First-principles data

We ran r2SCAN + SOC on Sr5As2P6 (space group C2/m, no. 12) (remark: The undoped crystal's own electrons and holes change the coefficient by 10 μV/K or more up to 10¹⁸ per cm³ at 900 K, and the second set's often at heavier doping and lower temperature too. Those values hang on the gap, and on giving electrons and holes the same relaxation time. r2SCAN usually makes a gap too narrow. HSE06 gives these bands a gap of 1.70 eV) and found that its electrical conductivity per relaxation time σ/τ of the undoped material in its most conductive direction at 900 K is 0.0042 ×10¹⁸ per Ω m s, its second-highest principal conductivity over scattering time at 900 K without doping is 0.0033 ×10¹⁸ per Ω m s and its σ_3/τ (undoped, 900 K) is 0.0021 ×10¹⁸ per Ω m s.